Simulation summary

We ran HSE06 ΔSCF on r2SCAN+rVV10 geometries on a C atom (in C4H13N2OZr; bonded to 3 H and N; C-N 1.45 Å) of the adsorbed product of the step O-Zr(NMe2)3* + H2O → O-Zr(NMe2)2(OH)* + HNMe2 (earlier: Zr(NMe2)4 binds at O-H and loses NMe2 as HNMe2) on OH-terminated α-cristobalite SiO2(101) bearing 4.9 single Si–OH groups per square nanometer (surface coverage 0.61 nm⁻²) (remark: its lab check passed, but had no case like this; the product may have lower forms) and found that its core-level C 1s binding energy (from the vacuum level of the adsorbate-free surface, calibrated to one measured line) is 291.65 eV.

When a C atom (in C2H2; bonded to H and C, and to Si of the surface; one of 2 alike) of reacted C2H2 (inserted into a surface Si-Si bond) on dimerized Si(100) (2×1) with a monolayer of H, one on each dimer atom (surface coverage 0.85 nm⁻²) is calculated with r2SCAN ΔSCF on r2SCAN+rVV10 geometries (remark: other products may be lower; less sure, as electrons probably drifted into a level that the hole pulls down), the core-level C 1s binding energy (from the vacuum level of the adsorbate-free surface, calibrated to one measured line) is 288.47 eV.

We ran PBEsol ΔSCF on r2SCAN+rVV10 geometries on a C atom (bonded to 3 H and Si; one of 3 alike) of intact adsorbed SiMe3(OMe) on clean W(110) (surface coverage 0.88 nm⁻²) (remark: its lab check passed, but had no case like this; the hole is probably overscreened in this small cell; a charge-transfer final state, so the main line may lie higher) and found that its core-level C 1s binding energy (from the Fermi level, calibrated to one measured line) is 285.23 eV.

When a C atom (bonded to H and 2 C, and to Ru of the surface; one of 2 alike) of intact adsorbed (benzene)(1,3-cyclohexadiene)ruthenium on bare, unpassivated (110) RuAl (surface coverage 1.00 nm⁻²) is calculated with r2SCAN ΔSCF on r2SCAN+rVV10 geometries (remark: its lab check passed, but had no case like this; partly dissociated, with a bond stretched by over 18%; at best metastable, as a reacted form is lower), the core-level C 1s binding energy (from the Fermi level, calibrated to one measured line) is 284.21 eV.

When a C atom (bonded to 2 C and N) of intact adsorbed aniline on HfO2(001) (monoclinic, clean surface) (surface coverage 0.95 nm⁻²) is calculated with r2SCAN ΔSCF on r2SCAN+rVV10 geometries (remark: its lab check passed, but had no case like this; the surface is metastable, as it has a lower form), the core-level C 1s binding energy (from the vacuum level of the adsorbate-free surface, calibrated to one measured line) is 291.50 eV.

When a C atom (in C3H3N2; bonded to H, C and N; one of 2 alike) of reacted imidazole (split into C3H3N2 (on Mo) and H (on Mo)) on half-monolayer (2×1) phase of O in triply coordinated sites on Mo(110) (surface coverage 0.89 nm⁻²) is calculated with RPBE ΔSCF on r2SCAN+rVV10 geometries (remark: its lab check passed, but had no case like this; other products may be lower), the core-level C 1s binding energy (from the Fermi level, calibrated to one measured line) is 285.13 eV.

When a C atom (bonded to 3 H and C; one of 4 alike) of intact adsorbed SiH3(NiPr2) on bare NiAl(110) (coverage 1.08 per nm²) is calculated with PBEsol ΔSCF on r2SCAN+rVV10 geometries (remark: its lab check passed, but had no case like this; partly dissociated, with a bond stretched by over 18%; the hole is probably overscreened in this small cell), the core-level C 1s binding energy (from the Fermi level, calibrated to one measured line) is 284.59 eV.

We ran HSE06 ΔSCF on r2SCAN+rVV10 geometries on a C atom (in C2H3O2; bonded to 2 O and C) of reacted acetic acid (split into C2H3O2 (on Al) and H (on O)) on Al2O3(0001) (α phase, clean surface) (surface coverage 0.73 nm⁻²) (remark: other products may be lower; less sure, as electrons probably drifted into a level that the hole pulls down) and found that its core-level C 1s binding energy (from the vacuum level of the adsorbate-free surface, calibrated to one measured line) is 294.28 eV.

We ran RPBE ΔSCF on r2SCAN+rVV10 geometries on a C atom (bonded to 3 H and C; C-C 1.51 Å) of intact adsorbed acetylacetone (enol) on clean Rh(111) (surface coverage 1.01 nm⁻²) (remark: its lab check passed, but had no case like this) and found that its core-level C 1s binding energy (from the Fermi level, calibrated to one measured line) is 284.30 eV.

When a C atom (bonded to 3 H and C) of gaseous ethylbenzene (PhEt) (gas phase, single molecule) is calculated with RPBE ΔSCF on r2SCAN+rVV10 geometries, the core-level C 1s binding energy (from the vacuum level, calibrated to one measured line) is 290.40 eV and the core-level C 1s binding-energy shift (relative to C bonded to 4 H in gaseous CH4) is -0.44 eV.

When a C atom (in C3H9Si; bonded to 3 H and Si; one of 2 alike) of reacted SiMe4 (split into C3H9Si (on Al and N) and CH3 (on Al)) on bare, unpassivated (10-10) AlN (surface coverage 1.08 nm⁻²) is calculated with r2SCAN ΔSCF on r2SCAN+rVV10 geometries (remark: its lab check passed, but had no case like this; other products may be lower), the core-level C 1s binding energy (from the vacuum level of the adsorbate-free surface, calibrated to one measured line) is 289.00 eV.

When a C atom (in CO; bonded to O, and to Co of the surface) of reacted Mo(CO)6 (split into C5MoO5 (on Co and Si) and CO (on Co)) on bare CoSi2(111), ending in a Si-Co-Si trilayer (coverage 0.91 per nm²) is calculated with PBEsol ΔSCF on r2SCAN+rVV10 geometries (remark: its lab check passed, but had no case like this; other products may be lower), the core-level C 1s binding energy (from the Fermi level, calibrated to one measured line) is 286.04 eV.